compound	space group	system	theory	theoretical VBM–CBM gap [eV]
CrRh2	Cmcm	(010) surface, t_film = 20.5 Å	DFT (PBEsol)	0.0
LaSbO4	C2/c	(001) surface, 4.1 Å film	HISS	4.6
NpS	Fm-3m	(001) surface, 13.5 Å film	DFT (PBEsol)	0.0
Hf5In2	-	(100)-cut slab, ~13 Å thick ({211} of the parent cubic lattice)	DFT (r2SCAN)	0.0
ScCuSSe	C2/m	(100) surface, t_film = 18.6 Å	hybrid DFT (HSE06)	1.7
V4Mo2MnFe	Pmm2	-	HSE12	0.0
CaYAgS3	P21/m	-	HISS	2.4
Pt7Ag2	P-31m	(0001) surface, 6.9 Å film	hybrid DFT (HSE06)	0.0